Calculated properties

tetragonal HfIn2 (I41/amd), (001) face, thickness t = 20.1 Å by WC => electronic density of states near the Fermi level (within about 0.2 eV) 0.377 states/eV per atom
NbNiAs, slab cut parallel to the (100) plane, roughly 9 Å in thickness, outermost As sites occupied by Ge by MS1 => electronic density of states near the Fermi level (within about 0.2 eV) 0.527 states/eV per atom
IrCoGa2 (P4/mmm), (110) surface, 4.2 Å film by DFT-r2SCAN => electronic density of states near the Fermi level (within about 0.2 eV) 0.509 states/eV per atom, spin polarization near EF -5.64 %, highest spin magnetic moment among all atomic sites 1.657 μ_B
tetragonal Nb3In (P4/mmm), (110) face, thickness t = 12.0 Å by HSE12s => electronic density of states near the Fermi level (within about 0.2 eV) 0.698 states/eV per atom
NiBi (Cmcm) by DFT-HSE06 => electronic density of states near the Fermi level (within about 0.2 eV) 0.440 states/eV per atom, Fermi velocity averaged over the Fermi surface 7.561 10⁵ m/s
SrMgPd, slab cut parallel to the (100) plane, roughly 8 Å in thickness, outermost Pd sites occupied by Si by DFT-r2SCAN => electronic density of states near the Fermi level (within about 0.2 eV) 0.542 states/eV per atom
BaIrRhP2 (I-4m2), (100) surface, 7.8 Å film by DFT-PBEsol => electronic density of states near the Fermi level (within about 0.2 eV) 0.318 states/eV per atom
Ca2ZnGa6 (C2/m) by DFT-r2SCAN => electronic density of states near the Fermi level (within about 0.2 eV) 0.304 states/eV per atom
tetragonal MgSc3Ir2 (P4/mmm), (110) face, thickness t = 6.6 Å by rev-vdW-DF2 (remark: doubtful) => electronic density of states near the Fermi level (within about 0.2 eV) 0.905 states/eV per atom
rhombohedral Ni3Se2 (R32) by MS1 => electronic density of states near the Fermi level (within about 0.2 eV) 0.419 states/eV per atom
Sc4TiSb5, slab cut parallel to the (001) plane, ~14 Å thick ({100} of the parent cubic lattice), outermost Sc replaced by Zr by DFT-PBEsol => electronic density of states near the Fermi level (within about 0.2 eV) 0.708 states/eV per atom
CoPd2 (Immm), (001) surface, 12.1 Å film by DFT-r2SCAN => electronic density of states near the Fermi level (within about 0.2 eV) 0.621 states/eV per atom, spin polarization near EF -59.20 %, highest spin magnetic moment among all atomic sites 2.285 μ_B
CdO (Fm-3m), (001) surface, 7.1 Å film by DFT-PBEsol => electronic density of states near the Fermi level (within about 0.2 eV) 0.162 states/eV per atom
monoclinic Mn2Zn5 (C2/c), (001) face, thickness t = 10.2 Å by HISS (remark: not the ground state) => electronic density of states near the Fermi level (within about 0.2 eV) 0.304 states/eV per atom, spin polarization near EF -20.11 %, highest spin magnetic moment among all atomic sites 4.575 μ_B
Ta3WRu2, (101) film, about 9 Å thick ({310} on the underlying cubic axes), with Co for the outermost Ru by DFT-HSE06 => electronic density of states near the Fermi level (within about 0.2 eV) 0.526 states/eV per atom, spin polarization near EF 10.58 %, highest spin magnetic moment among all atomic sites 1.610 μ_B
Hf2CoNi6, slab cut parallel to the (001) plane, roughly 12 angstroms thick, using the ordered phase's crystallographic axes, outermost nickel atoms replaced by ruthenium by DFT-r2SCAN => electronic density of states near the Fermi level (within about 0.2 eV) 1.003 states/eV per atom
monoclinic Sc2NO (C2/c), (001) face, thickness t = 11.1 Å by BEEF-vdW => electronic density of states near the Fermi level (within about 0.2 eV) 0.348 states/eV per atom
rhombohedral cobalt dioxide (R-3m), 2D slab, 1L by PBEsol+SOC => electronic density of states near the Fermi level (within about 0.2 eV) 0.718 states/eV per atom, highest spin magnetic moment among all atomic sites 0.764 μ_B, maximum absolute site-resolved orbital moment m_orb 0.052 μ_B
monoclinic silver nickelate (C2/m) by DFT-r2SCAN (remark: doubtful: a missing or small moment may come from starting with too little spin, or none) => electronic density of states near the Fermi level (within about 0.2 eV) 0.224 states/eV per atom
orthorhombic TiNi2CuAl2 (Amm2) by DFT-r2SCAN => electronic density of states near the Fermi level (within about 0.2 eV) 0.665 states/eV per atom
Hf3TiP4, slab cut parallel to the (11-20) plane, roughly 7 Å in thickness, outermost P sites occupied by As by HSEsol => electronic density of states near the Fermi level (within about 0.2 eV) 0.427 states/eV per atom
Sc3RuPt2, slab cut parallel to the (10-10) plane, ~12 Å thick ({211} of the parent cubic lattice), outermost Pt replaced by Pd by vdW-DF-C09 => electronic density of states near the Fermi level (within about 0.2 eV) 0.519 states/eV per atom
rhombohedral Y4RuIr2 (R-3m) by HSEsol => electronic density of states near the Fermi level (within about 0.2 eV) 0.404 states/eV per atom
Sc2N (I41/amd) by DFT (LDA) => electronic density of states near the Fermi level (within about 0.2 eV) 1.059 states/eV per atom
orthorhombic ScNiP (Pnma), (010) face, thickness t = 5.6 Å by DFT-PBEsol => electronic density of states near the Fermi level (within about 0.2 eV) 0.741 states/eV per atom
rhombohedral Nb4W3 (R-3m), (0001) face, thickness t = 13.0 Å by HISS+SOC => electronic density of states near the Fermi level (within about 0.2 eV) 0.614 states/eV per atom
TiNbMo4Ru2 (R-3m), (10-10) surface, 3.8 Å film by DFT-PBEsol => electronic density of states near the Fermi level (within about 0.2 eV) 0.996 states/eV per atom
tetragonal ScVAu4 (P4/mmm), (101) face, thickness t = 12.8 Å by DFT-HSE06 => electronic density of states near the Fermi level (within about 0.2 eV) 0.324 states/eV per atom, spin polarization near EF -2.23 %, highest spin magnetic moment among all atomic sites 2.600 μ_B
tetragonal LuPb2 (I4/mmm) by r2SCAN+SOC => electronic density of states near the Fermi level (within about 0.2 eV) 0.829 states/eV per atom, Fermi velocity averaged over the Fermi surface 5.957 10⁵ m/s
tetragonal CrRh (P4/mmm), (110) face, thickness t = 5.5 Å by DFT-PBEsol (remark: doubtful) => electronic density of states near the Fermi level (within about 0.2 eV) 1.571 states/eV per atom, spin polarization near EF 1.55 %, highest spin magnetic moment among all atomic sites 2.457 μ_B
Sc2PtSn, (110) film, about 9 Å thick (on the ordered crystal's own axes), with Y for the outermost Sc by DFT-r2SCAN => electronic density of states near the Fermi level (within about 0.2 eV) 0.297 states/eV per atom
orthorhombic dihafnium nitride (Pnnm), (001) face, thickness t = 8.0 Å by optB88-vdW => electronic density of states near the Fermi level (within about 0.2 eV) 0.788 states/eV per atom